{"formula": "a C vacancy near the interface of SiO2 on 4H-SiC(11-20)", "case": "0.7 Å into the 4H-SiC from interface 1, at a site bonded to 4 Si", "xc": "TASK", "remark": "one site in one model; includes a wider rearrangement of the stack; the same calculation in HSE06 missed its lab check", "(-1/-2) charge transition level above the VBM of 4H-SiC [eV]": 2.79}